* hydroxylated α-cristobalite SiO2(101) (single silanols, 4.9 OH/nm²), N atom (in C6H17N3Zr; bonded to 2 C and Zr; N-C 1.35 to 1.46 Å, N-Zr 2.10 Å) of the adsorbed product of the step O-Zr(NMe2)3* + H → O-Zr(NMe2)2(NMeCH2)* + H2 (earlier: Zr(NMe2)4 binds at O-H and loses NMe2 as HNMe2), coverage 0.61 × 10¹⁴ cm⁻²: PBEsol ΔSCF on r2SCAN+rVV10 geometries (remark: its lab check passed, but had no case like this; the product may have lower forms) N 1s core-level binding energy (CLBE, from the surface's pre-adsorption vacuum level, aligned to one measured peak) 403.73 eV